Computed values

At the DFT (r2SCAN) level, Au4Pd6Ni11 (C2/m) shows a formation energy of 0.09 eV per atom. At the r²SCAN+U level, Mo3V2O12 (Pca21) shows a bulk modulus of 57 GPa. At the r²SCAN+rVV10 level, the neutral O vacancy (V_{O}) in BiLi3O4 (P2/c) (O-rich chemical potentials) shows a formation energy of 1.77 eV. According to DFT (r2SCAN), the WTa7Si16(111) surface (P222) has a surface energy of 1.99 J/m². At the DFT (LDA) level, AlGaTiGe (P4/nmm) shows a formation energy of -0.40 eV per atom. According to DFT (r2SCAN), Sc2CO (R-3m) has a bulk modulus of 173 GPa. At the r²SCAN+D4 level, GaSeBr (P3m1) shows a bulk modulus of 25 GPa. According to DFT (r2SCAN), ThHf2N4 (Cmcm) has a magnetic moment of 0.00 μB per atom. At the HSE06+D3 level, Al3CsSb2Te2 (P42/mmc) shows a magnetic moment of 0.00 μB per atom. At the r²SCAN+rVV10 level, ordered Sn0.5Ge0.5 (F-43m) shows a density of 5.59 g/cm³, a cohesive energy of 3.73 eV/atom and a states at Fermi level of 0.003 per eV per atom. At the DFT (r2SCAN) level, Ni2Co43Cs (P-31m) shows a formation energy of 0.06 eV per atom. According to DFT-PBEsol, Ga2Sc4YSrSi2S2 (Pmmn) has a volume of 20.0 Å³ per atom. At the DFT-PBEsol level, the Ni2RbP4(110) surface (I4/mmm) (spin-unpolarized) shows a work function of 3.23 eV. At the DFT (r2SCAN) level, Sc4SiON2 (P63/mmc) shows a density of 4.01 g/cm³, a cohesive energy of 6.21 eV/atom and a states at Fermi level of 0.283 per eV per atom. According to r²SCAN+U, LiBiO3 (Pnna) has a magnetic moment of 0.00 μB per atom. At the hybrid DFT (HSE06) level, Hf2SnO5 (P21/c) shows a calculated least direct gap of 3.32 eV and a calculated band gap with spin-orbit coupling of 3.07 eV.